Simulation summary

amorphous InGaZnO4 (cooled at 3 K/ps), O atom (bonded to 3 Ga at 1.86 to 1.93 Å), defect-free, quenched sample 2; r2SCAN (remark: such values missed their lab check; a learned potential made the glass); ¹⁷O NMR quadrupolar coupling parameter C_Q 6.36 MHz; quadrupolar asymmetry 0.18
CH3CH(CH2)CH3 ligand loss, Al(CH3CH(CH2)CH3)(CH2CHCH2)* → Al(CH2CHCH2)* + CH3CH(CH2)CH3*, on the Al/Ir-terminated (110) face of IrAl; r2SCAN+rVV10//rev-vdW-DF2 (remark: the same calculation in rev-vdW-DF2 missed its lab check); forward activation barrier from the adsorbed reactant 1.00 eV